DFT results

r2SCAN predicts that a Hf-on-Co substitution (HfCo) (site 1 of 2) in C14 Laves phase Co₂Ta (1 in 24) has an a of 4.838 Å, a c-axis lattice parameter of 7.768 Å, an average of the 6 shortest interatomic distances from the doping site of 2.525 Å and a ΔV_atom/V_atom of 2.307 %.